First-principles data

- monoclinic hafnium oxide (P21/c), Ti(i), net spin 1 μB at charge +3 and 0 μB at charge +2: HSE06 + one-dimensional multiphonon theory (remark: the spin is unsure; other routes probably dominate; depends on where the coupling is taken; such values missed their lab check badly, and real capture can be far faster) electron capture cross section by direct multiphonon emission at 300 K for the defect in charge state +3 5.4e-19 cm², electron capture cross section by direct multiphonon emission at 150 K for the defect in charge state +3 1.2e-19 cm², electron capture cross section by direct multiphonon emission at 450 K for the defect in charge state +3 3.2e-18 cm², electron capture coefficient C_n at 300 K by direct multiphonon capture, initial charge state +3 5e-12 cm³/s, activation energy of the electron capture cross-section near 300 K, charge state +3 0.10 eV
- InGaZnO4 (P2/m), N on O's site next to a vacancy of O, with its cations ordered, on the O site with 2 Ga + 2 Zn neighbours at a mean 1.99 Å and the O site with 2 Ga + 2 Zn neighbours at a mean 2.03 Å, net spin 1 μB at charge 0 and 0 μB at charge -1: r²SCAN + one-dimensional multiphonon theory with HSE06 coupling (remark: one charge is never the lowest (negative U); one charge would lose its carrier to a band; such values missed their lab check badly, and real capture can be far faster) electron capture cross section by direct multiphonon emission at 300 K for the defect in charge state 0 9.8e-18 cm²